Calculated properties

Q: What does DFT-PBEsol give for a (110)-oriented CdSn4Te5 surface (I4) (t_film = 13.9 Å)?
A: The mean nearest-neighbour (NN) spacing is 2.957 Å, the distance between the top and bottom atomic planes of the slab is 12.08 Å and the shortest interatomic distance d_min is 2.871 Å.

Task: estimate the DFT-HSE06 result for a (100) slab of Sb2OS2 (antimony oxysulfide) (Cmc2_1) (t_film = 7.7 Å).
Answer: mean nearest-neighbour (NN) spacing 2.158 Å, distance between the top and bottom atomic planes of the slab 6.967 Å and shortest interatomic distance d_min 1.932 Å

Task: estimate the DFT-r2SCAN result for a (10-10)-oriented SrLa2 surface (P-3m1) (t_film = 13.1 Å).
Answer: mean nearest-neighbour (NN) spacing 3.652 Å, distance between the top and bottom atomic planes of the slab 11.10 Å and shortest interatomic distance d_min 3.486 Å

Task: estimate the DFT-PBEsol result for a (11-20) film of LaAuAs (about 9 Å thick (on the ordered crystal's own axes), with Ni for the outermost Au).
Answer: mean nearest-neighbour (NN) spacing 2.557 Å, thickness d from the bottommost to the topmost atom 6.606 Å and minimum distance d_min from a substitution site to any atom in the rest of the slab 2.290 Å

Q: What does DFT-HSE06 give for a (010)-oriented Ga2AlPAs2 surface (Imm2) (t_film = 11.9 Å)?
A: The mean nearest-neighbour (NN) spacing is 2.387 Å, the distance between the top and bottom atomic planes of the slab is 10.35 Å and the shortest interatomic distance d_min is 2.336 Å.

Task: estimate the DFT-r2SCAN result for the (100) surface of HfTaSi (P4/nmm) (5.7 Å film).
Answer: mean nearest-neighbour (NN) spacing 2.686 Å, distance between the top and bottom atomic planes of the slab 3.978 Å and shortest interatomic distance d_min 2.655 Å

Task: estimate the DFT-r2SCAN result for a (010)-oriented NiGeP3 surface (Cc) (t_film = 15.8 Å).
Answer: mean nearest-neighbour (NN) spacing 2.227 Å, distance between the top and bottom atomic planes of the slab 14.45 Å and shortest interatomic distance d_min 2.094 Å

Q: What does DFT-PBEsol give for a (110)-oriented Fe2Ir3Zn surface (P4/mmm) (t_film = 7.6 Å)?
A: The mean nearest-neighbour (NN) spacing is 2.527 Å, the distance between the top and bottom atomic planes of the slab is 6.142 Å and the shortest interatomic distance d_min is 2.463 Å.

Q: What does DFT-r2SCAN give for Al2SeSTe (Cc) (remark: doubtful: two programs disagree under PBEsol)?
A: The mean nearest-neighbour (NN) spacing is 2.371 Å and the cell parameter along the c axis is 7.194 Å.

Task: estimate the DFT-PBEsol result for a film with its surfaces parallel to the (110) planes of BaInTaO5 (around 11 Å in thickness, indices relative to the ordered structure's axes, outermost Ba exchanged for Pb).
Answer: mean nearest-neighbour (NN) spacing 2.022 Å, thickness d from the bottommost to the topmost atom 9.015 Å and minimum distance d_min from a substitution site to any atom in the rest of the slab 2.284 Å

Q: What does DFT-PBEsol give for a (100)-oriented FeNi5Ga2 surface (I4/mmm) (t_film = 7.3 Å)?
A: The mean nearest-neighbour (NN) spacing is 2.382 Å, the distance between the top and bottom atomic planes of the slab is 6.157 Å and the shortest interatomic distance d_min is 2.339 Å.

Q: What does DFT-PBEsol give for a (10-10)-oriented TiCrAs surface (P-62m) (t_film = 11.4 Å)?
A: The mean nearest-neighbour (NN) spacing is 2.452 Å, the distance between the top and bottom atomic planes of the slab is 9.808 Å and the shortest interatomic distance d_min is 2.337 Å.

Q: What does DFT-r2SCAN give for a (100)-oriented SrCuGaSi2 surface (I-4m2) (t_film = 6.4 Å)?
A: The mean nearest-neighbour (NN) spacing is 2.598 Å, the distance between the top and bottom atomic planes of the slab is 4.760 Å and the shortest interatomic distance d_min is 2.391 Å.

Q: What does DFT-r2SCAN give for a (010)-oriented Sc2RhGeSi surface (C2/m) (t_film = 8.0 Å)?
A: The mean nearest-neighbour (NN) spacing is 2.531 Å, the distance between the top and bottom atomic planes of the slab is 6.480 Å and the shortest interatomic distance d_min is 2.271 Å.

Task: estimate the DFT-r2SCAN result for a (100)-oriented SrIr2Si2 surface (I4/mmm) (t_film = 4.1 Å).
Answer: mean nearest-neighbour (NN) spacing 2.480 Å, distance between the top and bottom atomic planes of the slab 2.273 Å and shortest interatomic distance d_min 2.309 Å

Q: What does DFT-r2SCAN give for the (101) surface of MgPt5Zn4 (P4/mmm) (8.5 Å film)?
A: The mean nearest-neighbour (NN) spacing is 2.584 Å, the distance between the top and bottom atomic planes of the slab is 7.712 Å and the shortest interatomic distance d_min is 2.530 Å.

Q: What does DFT-HSE06 give for a (110)-oriented wolframite-type scandium tantalate surface (t_film = 11.0 Å)?
A: The mean nearest-neighbour (NN) spacing is 1.904 Å, the distance between the top and bottom atomic planes of the slab is 9.710 Å and the shortest interatomic distance d_min is 1.845 Å.

Q: What does DFT-r2SCAN give for a (110)-oriented VW2GeSi5 surface (I4mm) (t_film = 6.8 Å)?
A: The mean nearest-neighbour (NN) spacing is 2.510 Å, the distance between the top and bottom atomic planes of the slab is 4.807 Å and the shortest interatomic distance d_min is 2.458 Å.

Task: estimate the DFT-PBEsol result for a (100)-oriented Au8In surface (C2/m) (t_film = 8.6 Å).
Answer: mean nearest-neighbour (NN) spacing 2.784 Å, distance between the top and bottom atomic planes of the slab 6.963 Å and shortest interatomic distance d_min 2.765 Å

Task: estimate the DFT-r2SCAN result for a (100) slab of Be4B (tetraberyllium boride) (P4/nmm) (t_film = 10.0 Å).
Answer: mean nearest-neighbour (NN) spacing 1.953 Å, distance between the top and bottom atomic planes of the slab 8.725 Å and shortest interatomic distance d_min 1.887 Å

Task: estimate the DFT-PBEsol result for a film with its surfaces parallel to the (311) planes of IrSn2 (around 8 angstroms thick, outermost tin swapped out for germanium).
Answer: mean nearest-neighbour (NN) spacing 2.511 Å, thickness d from the bottommost to the topmost atom 5.947 Å and minimum distance d_min from a substitution site to any atom in the rest of the slab 2.362 Å

Task: estimate the DFT-r2SCAN result for the (11-20) surface of Sr2NiGe (R3m) (8.4 Å film).
Answer: mean nearest-neighbour (NN) spacing 2.681 Å, distance between the top and bottom atomic planes of the slab 6.389 Å and shortest interatomic distance d_min 2.311 Å

Task: estimate the DFT-HSE06 result for a (010) slab of PbZrO3 (lead zirconate) (P2_1/c) (t_film = 11.1 Å).
Answer: mean nearest-neighbour (NN) spacing 2.062 Å, distance between the top and bottom atomic planes of the slab 10.18 Å and shortest interatomic distance d_min 1.930 Å

Task: estimate the DFT-HSE06 result for a (010)-oriented BaCaO2 surface (Pnma) (t_film = 3.7 Å).
Answer: mean nearest-neighbour (NN) spacing 2.307 Å, distance between the top and bottom atomic planes of the slab 2.976 Å and shortest interatomic distance d_min 2.241 Å

Q: What does DFT-r2SCAN give for a (001)-oriented ScRhAs surface (Pnma) (t_film = 3.7 Å)?
A: The mean nearest-neighbour (NN) spacing is 2.509 Å, the distance between the top and bottom atomic planes of the slab is 2.268 Å and the shortest interatomic distance d_min is 2.405 Å.

Q: What does DFT-r2SCAN give for a (0001)-oriented MgAg4Al2 surface (R-3m) (t_film = 20.8 Å)?
A: The mean nearest-neighbour (NN) spacing is 2.639 Å, the distance between the top and bottom atomic planes of the slab is 19.21 Å and the shortest interatomic distance d_min is 2.624 Å.

Task: estimate the DFT-PBEsol result for a film with its surfaces parallel to the (010) planes of Mg3Ga2Al (~7 Å thick ({001} of the parent tetragonal lattice), outermost Mg replaced by Ag).
Answer: mean nearest-neighbour (NN) spacing 2.756 Å, thickness d from the bottommost to the topmost atom 4.251 Å and minimum distance d_min from a substitution site to any atom in the rest of the slab 2.697 Å

Task: estimate the DFT-r2SCAN result for a (10-10)-oriented SrCa2MgAu4 surface (R-3m) (t_film = 7.2 Å).
Answer: mean nearest-neighbour (NN) spacing 2.886 Å, distance between the top and bottom atomic planes of the slab 6.784 Å and shortest interatomic distance d_min 2.686 Å

Q: What does DFT-r2SCAN give for a (010)-oriented Ti6WAl5 surface (Cmmm) (t_film = 6.2 Å)?
A: The mean nearest-neighbour (NN) spacing is 2.749 Å, the distance between the top and bottom atomic planes of the slab is 4.180 Å and the shortest interatomic distance d_min is 2.713 Å.

Task: estimate the DFT-HSE06 result for a (010)-oriented InAl2AsSb2 surface (Imm2) (t_film = 19.4 Å).
Answer: mean nearest-neighbour (NN) spacing 2.559 Å, distance between the top and bottom atomic planes of the slab 17.95 Å and shortest interatomic distance d_min 2.433 Å

Q: What does DFT-r2SCAN give for the (0001) surface of Mn3Co (P63/mmc) (3.9 Å film)?
A: The mean nearest-neighbour (NN) spacing is 2.267 Å, the distance between the top and bottom atomic planes of the slab is 1.884 Å and the shortest interatomic distance d_min is 2.252 Å.

Q: What does DFT-r2SCAN give for the (100) surface of RhCoP (P4/nmm) (19.2 Å film)?
A: The mean nearest-neighbour (NN) spacing is 2.215 Å, the distance between the top and bottom atomic planes of the slab is 17.56 Å and the shortest interatomic distance d_min is 2.168 Å.